Simulation summary

At the RPBE+D3 level, a sheet of BiSbSeTe2 (+3.2% uniaxial strain in its plane, at right angles to a shortest lattice vector, other dimensions held) shows a me* of 0.10 m_0. At the GGA-PBE level, rhombohedral SiZrO4 (R-3m, #166) (remark: doubtful) shows a me* of 1.11 m_0.